Simulation summary

compound & symmetry & case & theory & remark & result \\
\hline
orthorhombic ordered InP0.5As0.5 & Pmm2, no. 25 & neutral P vacancy defect (Vac(P)) (site 2 of 3), cell size N_atoms = 32 & r2SCAN0 & doubtful & net spin moment of the cell 0.500 μB; largest spin moment on one atom 0.089 μB \\
tetragonal MgCdZnO3 & P-4m2, no. 115 & Cl on the O site (Cl(O)) (next to 2 Cd and 2 Zn), substituted fraction x = 1/24 & r2SCAN & - & lattice constant a 3.360 Å; lattice constant c 14.35 Å; mean distance from the doped site to its 4 nearest neighbours 2.474 Å; change in volume per atom 2.641 % \\
rhombohedral Y2Pt6Si & R-3m, no. 166 & (0001) face, 17.3 Å thick film & r2SCAN+SOC & doubtful: it includes the strain energy of another functional's geometry & surface energy 1.03 J/m² \\
Ba4P2S & I41/amd & N substituting for P, 1 in 8 & r2SCAN & - & lattice constant a 9.456 Å; lattice constant c 12.75 Å; mean distance from the doped site to its 6 nearest neighbours 2.876 Å; change in volume per atom -4.142 % \\